Computed values

1. BiF₅N₂ (space group Immm): r2SCAN+rVV10 electron density-of-states effective mass 1.7 m0, NC (300 K) 5.5e+19 per cm³, effective mass of holes 10 m0, hole density-of-states effective mass 27 m0, effective density of states in the valence band at 300 K 3.4e+21 per cm³, energy separation ΔE to the next valence band 0.00 eV
2. Ti6FeRh (space group I4/mmm): r2SCAN Ti 3d orbital occupancy per atom 2.9, occupied Ti 3d band centre relative to EF -1.36 eV, Fe 3d orbital occupancy per atom 6.9, occupied Fe 3d band centre relative to EF -1.77 eV, Rh 4d orbital occupancy per atom 8.3, occupied Rh 4d band centre relative to EF -3.59 eV
3. Co₂Si₃Y₃ (space group Cmcm): r2SCAN average net Bader charge per Y atom 1.60 e, average net Bader charge per Co atom -0.70 e, average net Bader charge per Si atom -1.14 e
4. ordered Mg₀.₅Zn₀.₅S (space group R3m): r2SCAN volume per atom 21.1 Å³/atom
5. CaCu₃Se₃ (space group R3̄): r2SCAN R(450 nm) 21 %, R(550 nm) 16 %, R(633 nm) 15 %, R(650 nm) 15 %
6. CHf₃N₂ (space group Immm): r2SCAN D(EF) 0.25 per eV per atom
7. Heusler Co₂GaSc: r2SCAN average net Bader charge per Sc atom 1.44 e, average net Bader charge per Co atom -0.64 e, average net Bader charge per Ga atom -0.15 e
8. Pt₈Rh₂V (space group C2/m): r2SCAN site-resolved magnetic moment (V) -1.08 μ_B, site-resolved magnetic moment (Rh) 0.62 μ_B
9. CuK₂NbSe₄ (space group Fddd): r2SCAN+rVV10 occupied Se 4p band center relative to the valence band maximum -2.23 eV
10. Cu₂Fe₇Y₃ (space group R3̄m): r2SCAN average net Bader charge per Y atom 1.51 e, average net Bader charge per Fe atom -0.47 e, average net Bader charge per Cu atom -0.63 e
11. LaPtSi (space group P213): r2SCAN R(450 nm) 49 %, R(550 nm) 54 %, R(633 nm) 55 %, R(650 nm) 54 %
12. CCuRuY₂ (space group P4/mmm): r2SCAN Y-4d N(EF) per eV per Y atom 0.51, Ru-4d N(EF) per eV per Ru atom 0.49, Cu-3d N(EF) per eV per Cu atom 0.11, C-2p N(EF) per eV per C atom 0.16
13. Ag₂Ba₂O₂Se₂Zn (space group Cmce): r2SCAN modulus of rigidity (G) 31.2 GPa, modulus of elasticity 79.1 GPa, negative ratio of transverse to axial strain 0.27, volumetric mass density 6.68 g/cm3, incompressibility K 55.5 GPa, universal anisotropy index (5G_V/GR + KV/KR − 6) 0.20
14. Cl₂S₂Ti (space group C2/m): r2SCAN+rVV10 magnitude of the Cl quadrupole coupling constant 16.8 MHz, highest NQR transition frequency for Cl 9.59 MHz
15. F₅NaTe (space group Pnma): r2SCAN shifted to the HSE06 gap direct-transition absorption onset at α = 1 × 10⁴ cm⁻¹ 7.12 eV, calculated E_onset − Eg 0.21 eV, direct-transition absorption onset at α = 10 × 10⁴ cm⁻¹ 7.20 eV, α_dir(589 nm) 0.00 per μm, ideal solar cell efficiency η (thickness L = 0.5 μm, direct absorption) 0.0 %
16. ClLa₄P₃ (space group Cmmm): r2SCAN+rVV10 hyperbolic bandwidth 0.00 eV, mean ε2 over 800–2500 nm (interband only, no Drude term) 5.6